formula & space group & case & theory & net magnetization [Bohr magnetons per atom] \\
\hline
UAs$_{2}$ & P4/nmm, No. 129 & - & HISS & 0.7 \\
Ta4FeCu3 & Pmmm & - & mBEEF & 0.2 \\
MnFeSe$_{2}$F$_{2}$ & Pm, No. 6 & - & DFT-LDA & 1.1 \\
MnRuZnGa & F-43m & spins up-up-down-down & WC & 0.0 \\
SrCuCrS3 & Cmcm & spins up-up-down & GGA-PBEsol & 0.2 \\
TiAg$_{2}$Al & P4/mmm, No. 123 & - & r²SCAN & 0.3 \\
Ni4Sn & R-3m & - & GGA-PBEsol & 0.3 \\
C14H16Cu2N8S4 & P-1 & at 1.5 GPa & DFT-LDA & 0.0 \\
MgMnPd2 & R-3m & - & HSE & 0.0 \\
SrVF$_{6}$ & Fm$\bar{3}$m, No. 225 & on the lattice of SrMoF6 & MS-B86bl & 0.1 \\
Fe5Ge2 & Ibam & +2% biaxial strain in the (001) plane, other dimensions held & HSE & 2.0 \\
MnCu$_{14}$Sn & P4/mmm, No. 123 & - & mTASK & 0.3 \\
Sr$_{3}$Mn$_{2}$FeO$_{9}$ & P3m1, No. 156 & - & r²SCAN & 0.3 \\
MgTi3Cu4 & R-3m & - & vdW-DF-C09 & 0.2 \\
Ca$_{2}$CrRh$_{3}$ & R$\bar{3}$m, No. 166 & - & GGA-PBEsol & 0.0 \\
NbRhCo4 & F-43m & spins parallel & AM05 & 0.9 \\